Computed values

When diffusion of the pair of substitutional S and a vacancy on Si sites along the (011) twin boundary in C54 TiSi2 (axes labelled shortest to longest as a, b, c) is calculated with RPBE (remark: not checked against measurements), the migration barrier (along [100]) is 1.49 eV, the migration barrier (along [01-1]) is 1.49 eV, the migration barrier in the easiest direction minus the bulk's is 0.61 eV and the migration barrier in the easiest direction minus the bulk's, plus the segregation energy is 0.01 eV.
When a carbon–sulfur defect pair (CAs–SAs) in zincblende GaAs in F-43m (charge 0, Cs symmetry, local vibrational mode: the 2nd highest of 3) is calculated with HSE06 at r2SCAN's lattice, the harmonic wavenumber (64-site cell, one k-point) is 585 cm-1.
We ran optB88-vdW//rev-vdW-DF2 on CH₃CH₂OH* → CH₃CH₂O* + H* on Mo(110) precovered with 10.7 O/nm² (slab area 1.12 × 10⁻¹⁴ cm² per cell) (remark: not checked against measurements; the layer rearranges into a lower form than its reference; the layer has a lower arrangement that the search missed) and found that its reaction energy (each species adsorbed separately) is -1.16 eV.
We ran rev-vdW-DF2 on the reaction Zr(N(CH3)2)2* + H* → Zr(N(CH3)2)* + HN(CH3)2* on Al-terminated D023-ZrAl3(110) (remark: this method puts whole depositions too far uphill) and found that its reaction energy (each species adsorbed separately) is 0.66 eV.
We ran binary-encounter-Bethe (BEB) theory on G0W0 levels//ωB97X-D3(BJ) on gaseous HfCp2(OH) (name: bis(cyclopentadienyl)(hydroxo)hafnium) (remark: not checked against measurements) and found that its electron-impact ionization rate coefficient (Maxwellian electrons, kT = 2 eV) is 2.8e-15 m³/s, its electron-impact ionization rate coefficient (Maxwellian electrons, kT = 3 eV) is 1.3e-14 m³/s, its electron-impact ionization rate coefficient (Maxwellian electrons, kT = 5 eV) is 6.1e-14 m³/s and its electron-impact ionization rate coefficient (Maxwellian electrons, kT = 10 eV) is 2.6e-13 m³/s.
When the reaction CO* → C* + O* on Rh(100) is calculated with RPBE//rev-vdW-DF2 (remark: not checked against measurements), the reaction energy (each species adsorbed separately) is 0.64 eV.
When diffusion of interstitial chlorine in orthorhombic Mo₂C in Pbcn (along [001], the fastest diffusion direction, p(HCl) = p(H₂) = 1 bar, assuming a dilute solution and no compound formation) is calculated with r2SCAN + harmonic transition-state theory (remark: not checked against measurements; the lowest interstitial has a host atom off its site, which may take a high barrier to reach; in the undisturbed crystal it would dissolve less, bind to vacancies more strongly and perhaps move faster; the small cell strains the saddle, raising its energy; one saddle of the network is mostly a move of host atoms, with an assumed prefactor; reaching this path from the most stable site may cost more), the log10 of the permeability in atoms/(m s) (100 °C) is -71.2, the log10 of the permeability in atoms/(m s) (400 °C) is -32.1 and the log10 of the permeability in atoms/(m s) (800 °C) is -14.0.
When an O atom (neighbours Ga at 1.88 Å (which has 4 O), In at 2.09 Å (6 O), In at 2.28 Å (5 O)) in amorphous indium gallium zinc oxide with an atomic ratio of In:Ga:Zn = 3:2:1 (non-defective cell, melt-quench realization 5) is calculated with HSE06 ΔSCF on r2SCAN geometries (remark: not checked against measurements; a learned potential made the glass), the core-level O 1s binding-energy shift (relative to its element's mean in the defect-free film) is -0.09 eV.
We ran r²SCAN on K migration by the vacancy mechanism in OsAl in Pm-3m (on Al's site, paired with a vacancy of Al) and found that its Bader charge of K (at the transition state) is 0.46 e, its magnetic moment of K (at the transition state) is 0 μB, its relaxation volume (at the transition state) is 16.7 Å³, its shortest K-Al distance (at the transition state) is 2.41 Å and its shortest K-Os distance (at the transition state) is 2.76 Å.
We ran HSE06 on r2SCAN geometries on an O atom (bonded to 1 In, 1 Ga and 3 Zn; 3.12 Å from the defect) at interstitial H (charge +1; as a hydroxyl; nearest metals Zn at 2.5 Å, Zn at 2.5 Å, Zn at 2.6 Å, In at 2.7 Å and In at 3.2 Å) in amorphous In-Ga-Zn oxide (In:Ga:Zn = 2:1:3) (remark: such values missed their lab check; a learned potential made the glass; includes a lasting rearrangement of the glass) and found that its quadrupole coupling C_Q of ¹⁷O is 0.70 MHz.
When CH₃CH₂OH* → CH₂CH₂OH* + H* on Ir(111) precovered with 7.8 Cl/nm² (slab area 1.03 × 10⁻¹⁴ cm² per cell) is calculated with RPBE//rev-vdW-DF2 (remark: not checked against measurements; the layer rearranges into a higher form than its reference, and a lower one may exist; the search may have missed a lower arrangement of the layer), the reaction energy (each species adsorbed separately) is 1.45 eV.
When an O atom (neighbours Zn at 1.95 Å (which has 4 O), Zn at 1.99 Å (4 O), In at 2.07 Å (5 O), In at 2.20 Å (6 O)) in amorphous indium gallium zinc oxide with an atomic ratio of In:Ga:Zn = 4:1:1 (undefected host, quenched structure no. 6, broadening width 1 eV, energies corrected to reproduce the experimental peak in ZnO) is calculated with r2SCAN with half a core hole (remark: such values missed their lab check; a learned potential made the glass), the onset of the O K-edge absorption (where the cross-section reaches 0.25 Mb) is 532.08 eV, the centroid of the O K-edge absorption (over 528 to 548 eV) is 538.74 eV, the peak energy of the O K-edge absorption (1st of 2 peaks) is 536.1 eV and the peak energy of the O K-edge absorption (2nd of 2 peaks) is 539.8 eV.